Simulation summary

| formula | space group | case | method | result |
|---|---|---|---|---|
| SnSSe | P63mc | sheet, 4 layers | PBE0@PBE | calculated minimum vertical band gap 2.030 eV |
| Nb2W2S5Se3 | P1 | Te(Se) (site 3 of 3), 1 in every 6 substituted | r2SCAN+rVV10 | lattice parameter along the a axis 3.317 Å; lattice parameter b 5.747 Å; unit cell dimension c 13.06 Å; doped-site bond distance d_avg, averaged over the 3 nearest neighbours 2.716 Å; change in average atomic volume 1.516 % |
| GeS2 | I-42d | Nb substituting for Ge, 1 in 10 | r2SCAN meta-GGA | lattice parameter along the a axis 5.693 Å; unit cell dimension c 9.171 Å; doped-site bond distance d_avg, averaged over the 4 nearest neighbours 2.324 Å; change in average atomic volume 2.228 % |
| Rh4Pt5 | - | (110)-cut slab, parent-cubic {100} orientation, thickness of about 12 Å, with replacement of the outermost platinum by palladium | HSE06 hybrid DFT | density of states within about 0.2 eV of the Fermi energy 1.133 states/eV per atom |